Computed values

Within DFT (r2SCAN), tin substituting for cobalt in D019 WCo3 (substitution level 1/18) is found to have a DOS within ~0.4 eV of EF of 0.642 states/eV per atom, a spin polarisation in the vicinity of the Fermi level of 8.84 %, a M_tot per cell of 9.032 μB and a highest spin moment of any atom of 1.079 μB.
A neutral vacant indium site (next to 3 N) in trigonal In4N2PAs [P3m1] (32 atoms per supercell, pure elements as reference) was studied in r2SCAN+D4, where its formation enthalpy equals 4.56 eV.
Within DFT (PBEsol), tetragonal CaNiO3 [I4/mcm] (remark: doubtful) is found to have a V/N of 10.0 A^3/atom.
The (010) surface of monoclinic GaAlSSe2 [Cc] (5.7 Å thick layer) was studied in PBEsol+D3(BJ) (remark: doubtful: it includes the strain energy of another functional's geometry), where its E_surf equals 0.61 J m-2.